Computed values

Q: What does r²SCAN give for a Hf_{Nb} center (site 2 of 4) in Nb2AsP [P1] (sublattice concentration 1/12)?
A: The substitution energy is -0.25 eV.

Task: estimate the r²SCAN result for a N_{O} center (next to 1 Sn and 1 Zr) in SnZrBa2O6 [P4/mmm] (sublattice concentration 1/24) (remark: doubtful: it includes the strain energy of another functional's geometry).
Answer: substitution energy 5.30 eV

Q: What does RPBE give for Si substituting for Co in NiCo2S4 [I41/amd] (1 in 8) (remark: doubtful: it includes the strain energy of another functional's geometry)?
A: The substitution energy is -0.29 eV.

Q: What does PW91 give for a Si_{P} center in Li2PNO2 [Cmc2_1] (sublattice concentration 1/6) (remark: doubtful: it includes the strain energy of another functional's geometry)?
A: The substitution energy is 1.12 eV.

Task: estimate the PBEsol result for a Cu_{Fe} center in FeBaF4 [Cmc2_1] (sublattice concentration 1/4) (remark: doubtful: it includes the strain energy of another functional's geometry).
Answer: substitution energy -0.08 eV

Task: estimate the r²SCAN result for a Sn_{In} center (site 2 of 4) in AlGa3In4N8 [P3m1] (sublattice concentration 1/12).
Answer: substitution energy 0.65 eV

Q: What does MACE-MPA-0 (machine-learned potential) give for a Bi_{Si} center in manganese silicon nitride [Pna2_1] (sublattice concentration 1/8)?
A: The substitution energy is 5.22 eV.

Q: What does PBEsol give for Te substituting for As in Ga4P2AsSb [R3m] (1 in 4) (remark: doubtful)?
A: The substitution energy is 0.78 eV.

Task: estimate the r²SCAN result for a Cu_{Mg} center (site 2 of 2) in Mg3CdO4 [P-4m2] (sublattice concentration 1/12).
Answer: substitution energy 4.90 eV

Q: What does LDA give for an In_{Mg} center in ScMgKN2 [P-4m2] (sublattice concentration 1/8) (remark: doubtful: it includes the strain energy of another functional's geometry)?
A: The substitution energy is 2.70 eV.

Task: estimate the optB88-vdW result for an Ag_{Pt} center in PtNa2 [Cmcm] (+1.5% (10-10) epitaxial strain, dopant fraction 1/8) (remark: doubtful: it includes the strain energy of another functional's geometry).
Answer: substitution energy 0.05 eV

Q: What does PBEsol give for Cl substituting for Te in PtSTe [P3m1] (1 in 9)?
A: The substitution energy is 0.55 eV.